Compound & Case & Theory & Remark & Result \\
\hline
O-precovered Ru(0001) (0.25 ML, hcp sites, 2×2) & F atom (bonded to 3 Ru of the surface) of reacted CF (split into CO (with O from the slab, on Ru) and F (on Ru)), coverage = 0.99/nm2 & PBEsol ΔSCF on r²SCAN+rVV10 geometries & not checked against measurements; other products may be lower & core-level F 1s binding-energy shift (relative to F bonded to H in gaseous HF, after adding the adsorbate-free surface's work function) -5.81 eV \\
amorphous In-Ga mixed oxide with a molar In-to-Ga ratio of 1:5 & O atom (bonded to 3 Ga at 1.85 to 1.92 Å), non-defective cell, melt-quench realization 2 & LAK on r²SCAN geometries & such values missed their lab check; a learned potential made the glass & quadrupole coupling C_Q of ¹⁷O 3.79 MHz \\
an isolated pair of neutral K and Sn atoms & lowest electronic state found, relative to the separate atoms & scalar-relativistic PBE0 & not checked against measurements & interaction energy (0.6 Å apart) 990.5 eV; interaction energy (0.7 Å apart) 583.5 eV; interaction energy (0.8 Å apart) 359.6 eV; interaction energy (0.9 Å apart) 233.6 eV; interaction energy (1 Å apart) 157.4 eV; interaction energy (1.1 Å apart) 108.3 eV \\
a-Al₂O₃ (7.2 OH/nm²) & reaction O-H* + TiCl4 → O-TiCl3* + HCl, surface cell area 1.11 nm², p = 10 Pa & transition-state theory on optB88-vdW//r²SCAN+rVV10 & r2SCAN+rVV10 missed its lab check on sticking probabilities; one patch of a glass that a learned potential made; other bonds change too; the slab has a lower form; with estimated vibrations & log10 of the net rate per site in s⁻¹, ignoring competing reactions (150 °C) 4.2; log10 of the net rate per site in s⁻¹, ignoring competing reactions (250 °C) 4.2; log10 of the net rate per site in s⁻¹, ignoring competing reactions (350 °C) 4.1; log10 of the net rate per site in s⁻¹, ignoring competing reactions (450 °C) 3.9 \\
Ir(111) with 1.0 F per nm² on its terrace & etch step *IrF4 + *F → IrF5(g) (the Ir is an adatom, and takes F from the terrace), 1.02 nm² cell & r²SCAN+rVV10 & other bonds change too; the open-shell product is less sure & zero-point correction to the reaction energy (to the separated products) -0.01 eV \\
a-HfO₂ (6.7 OH/nm²) & reaction O-H* + HfCp(OMe)3 → O-Hf(C5H5)(OMe)2* + MeOH (HfCp(OMe)3 = (cyclopentadienyl)trimethoxohafnium) at a full inhibitor layer of bis(dimethylamino)dimethylsilane (bound by SiMe2(NMe2)2 + H* → SiC4H12N* + C2H7N; 1.7 per nm²), surface cell area 1.19 nm², p = 10 Pa & transition-state theory on ωB97M-V//r²SCAN+rVV10 & not checked against measurements; from a constrained structure, not a true saddle; includes a rearrangement of the surface; one patch of a glass that a learned potential made; the top may be a constrained point on the way into the layer; with estimated vibrations & log10 of the rate constant of the reaction from the adsorbed state in s⁻¹ (250 °C) 0.2 \\
Si(OH)₃–OPO(OH)₂ in an aqueous environment & unreacted, with the bond to be attacked shown as a dash & ωB97M-V/SMD//B3LYP-D4 & - & Si-O Wiberg bond order (bond to the leaving group) 0.63; intrinsic atomic orbital charge on the central Si 1.98 e; intrinsic atomic orbital charge on the leaving O -0.98 e; HOMO energy -11.441 eV; LUMO energy (may be a diffuse state) 0.511 eV \\
Si-terminated bare CoSi₂(111) surface (outermost trilayer Si-Co-Si) & surface Si atom (bonded to 3 Co and 3 Si, and to Si of the adsorbate; level with the adsorbate-free surface's top heavy atom; one of 2 alike) beside reacted SiH2I2 (split into SiH2 (on Co and Si) and 2 × I (on Co and Si)), coverage = 0.91/nm2 & PBEsol ΔSCF on r²SCAN+rVV10 geometries & its lab check passed, but had no case like this; other products may be lower & core-level Si 2p3/2 binding energy (from the Fermi level, calibrated to one measured line) 99.29 eV; core-level Si 2p3/2 binding-energy shift (relative to the substrate's own line) -0.28 eV \\